Within HISS, P at the Ge position (PGe) in hexagonal germanium dioxide (total spin moment of 1 μB in the 0 charge state and 0 μB in the -1 charge state) (remark: one charge is never the lowest (negative U); such barriers missed their lab check, and real ones can be far lower) is found to have a classical electron trapping barrier from configuration-coordinate potential energy curves, defect charge 0 before capture of 0.03 eV, an E_b (Marcus), electron capture, q = 0 of 0.03 eV and a Marcus barrier for hole capture in charge state -1 of 2.38 eV.